- PtNaP (#198): r²SCAN ρ 6.81 g/cm^3, E_hull (compound itself excluded from the hull) -11 meV per atom, cohesion energy 4.10 eV per atom, density of states at the Fermi level 0.17 per eV per atom
- AlGaCl4 (#52): r²SCAN+D4 ρ 2.48 g/cm^3, E_hull (compound itself excluded from the hull) 18 meV per atom
- Al2TaO8P (#82): r²SCAN+rVV10 ρ 2.93 g/cm^3, cohesion energy 6.46 eV per atom
- Ti6Si2B (#189): r²SCAN+rVV10 ρ 4.51 g/cm^3, E_hull (compound itself excluded from the hull) -20 meV per atom, cohesion energy 5.76 eV per atom, density of states at the Fermi level 0.51 per eV per atom